First-principles data

low-density a-InGaZnO4 (ρ = 5.24 g/cm³), In atom (bonded to 5 O at 2.06 to 2.29 Å), defect-free, quenched sample 3 | HSE06 on r2SCAN geometries (remark: such values missed their lab check, which had only other elements; a learned potential made the glass) | quadrupole coupling C_Q of ¹¹⁵In: -295 MHz
MoCp2Cl2 adsorbed on Mo(110) | detailed balance with unit sticking on rev-vdW-DF2 (remark: this method missed its lab check on binding energies; some starts fell apart, so it may be short-lived) | log10 of the desorption rate constant in s⁻¹ (200 °C): -18.6 | log10 of the desorption rate constant in s⁻¹ (300 °C): -12.2 | log10 of the desorption rate constant in s⁻¹ (400 °C): -7.8
α-cristobalite SiO2(101) surface with 4.9 single silanol groups/nm², reaction O-H* + TiI4 → O-TiI3* + HI (first ligand exchange), 1.63 nm² cell | transition-state theory on r2SCAN+rVV10 (remark: this method missed its lab check on barriers) | log10 of the rate constant of crossing the barrier in s⁻¹ (from the adsorbed state, 300 °C): 6.9 | log10 of the rate constant of crossing the barrier in s⁻¹ (from the adsorbed state, 400 °C): 7.7
α-alumina, Sb on the Al site, charge -1, spin 1/2, about C3 symmetry, nucleus: Al with 6 O at 1.85 to 2.00 Å, 4.63 Å from the atom with the most spin, mean of 3 alike | DD-PBE0 on HSE06 geometries | quadrupole coupling eQVzz/h of ²⁷Al: 2.71 MHz | net spin on the atom (in its Voronoi cell): 0.002 electrons
reaction Ru(C2H5)Cp(CO)2* → Ru(CH3CH)Cp(CO)2* + H* on Ru(0001) | optB88-vdW//rev-vdW-DF2 (remark: this method puts whole depositions too far uphill) | reaction energy (each species adsorbed separately): -0.48 eV
single W adatom on the W_0.75Si_0.25 surface alloy on W(110) (alloyed in the top layer only) | DFT-PBEsol (remark: not checked against measurements; the added element's arrangement is assumed) | hopping diffusion barrier in the easiest direction: 1.381 eV | barrier for exchange with a surface atom: 0.586 eV
pristine monoclinic HfO2(-111), surface Hf atom (bonded to 6 O, and to N of the adsorbate; 1.1 Å below the adsorbate-free surface's top heavy atom) beside intact adsorbed SiMe3(NHSiMe3), coverage 0.76 per nm² | PBEsol ΔSCF on r2SCAN+rVV10 geometries (remark: its lab check passed, but had no case like this; at best metastable, as a reacted form is lower; less sure for a transition metal in a compound) | core-level Hf 4f7/2 binding-energy shift (relative to the substrate's own line): 0.14 eV
CoCp2 adsorbed on bare Co(0001), coverage 1.19 per nm², intact | r2SCAN+rVV10 (remark: this method missed its lab check; partly dissociated, with a bond stretched by over 18%; at best metastable, as a reacted form is lower in r2SCAN+rVV10) | adsorption energy (negative if bound): -1.93 eV
bare Cu(111), reaction [C5HF6O2]* + Ru(tmm)(CO)3 → [C5HF6O2]Ru(tmm)(CO)2* + CO (Ru(tmm)(CO)3 = tricarbonyl(trimethylenemethane)ruthenium) at a full inhibitor layer of hexafluoroacetylacetone (enol) (bound by Hhfac → C5HO2F6* + ½ H2; 2.7 per nm²), 1.48 nm² cell, gas at 10 Pa | transition-state theory on rev-vdW-DF2//r2SCAN+rVV10 (remark: not checked against measurements; an unconfirmed saddle; the separated products may be too high; with estimated vibrations) | log10 of the net rate per site in s⁻¹, ignoring competing reactions (150 °C): -24.5 | log10 of the net rate per site in s⁻¹, ignoring competing reactions (250 °C): -19.9 | log10 of the net rate per site in s⁻¹, ignoring competing reactions (350 °C): -16.8
RuCp2 adsorbed on bare Si(100), with buckled dimers (p(2×2)), coverage 0.85 per nm², intact | r2SCAN+rVV10 (remark: partly dissociated, with a bond stretched by over 18%) | shortest bond from adsorbate Ru to surface Si: 2.40 Å | shortest bond from adsorbate C to surface Si: 1.91 Å | largest change in Ru-C bond length on adsorption: 0.690 Å | largest change in C-C bond length on adsorption: 0.102 Å | largest change in C-H bond length on adsorption: 0.024 Å
interstitial O in amorphous In-Zn oxide (In:Zn = 1:1), at a site where it rests at charge 0 as a peroxide ion, with O bonded to Zn at 2.04 Å, In at 2.21 Å, Zn at 2.27 Å, and O bonded to Zn at 2.07 Å, In at 2.17 Å, Zn at 2.28 Å | HISS (remark: a learned potential made the glass; not checked against measurements, and a related check on crystals missed; a single hole may be bound too weakly; one site in one model) | transition level below conduction band (0/-1): 0.75 eV | transition level below conduction band (-1/-2): 1.05 eV | transition level above valence band (0/-1): 2.08 eV | transition level above valence band (-1/-2): 1.78 eV
thermal TiAl ALD with the precursor TiBr4 followed by the co-reactant Al(C2H5)3 on aluminum-terminated γ-phase TiAl(110), doses: 10 Pa for 2 s then 100 Pa for 10 s, with 5 s purges | a mean-field microkinetic model on r2SCAN+rVV10//rev-vdW-DF2 (worse than guessing on published processes) (remark: this model missed its lab check; saturation is unsure, as dense layers rebuild the surface; the slab's lower magnetic state isn't used; no growth of TiAl, with solid TiC favoured; that may be false, as this functional puts deposition too far uphill; the outcome rests on a by-product's vapour pressure, which is very unsure) | net Al growth per cycle (200 °C): 0.00 atoms/nm² | net Ti growth per cycle (200 °C): 0.00 atoms/nm²
h-BN-like bulk Al0.67Sc0.33N (layers kept flat) with 18.8% of the cations replaced by Mg and 6.25% of the N atoms removed for charge compensation, stress-free, one quasi-random Al23Sc16Mg9N45 cell | DFT-r2SCAN (remark: not checked against measurements) | lattice constant a: 3.517 Å | lattice constant c: 4.289 Å
beta-gallium oxide, pair made of C on the O site and F on the O site, in its lowest form at each charge | DFT-r2SCAN (remark: not checked against measurements) | lowest principal value of the elastic dipole (positive if it expands the crystal) (charge +1, Fermi level at the valence band top): -3.1 eV | middle principal value of the elastic dipole (positive if it expands the crystal) (charge +1, Fermi level at the valence band top): 11.4 eV | highest principal value of the elastic dipole (positive if it expands the crystal) (charge +1, Fermi level at the valence band top): 13.4 eV
gas-phase dissociative ionization e⁻ + GeH3(NHtBu) → GeH2(NHtBu) + H⁺ + 2 e⁻ | PBE0-D3(BJ)//ωB97X-D3(BJ) (remark: not checked against measurements) | thermochemical threshold energy at 0 K: 16.87 eV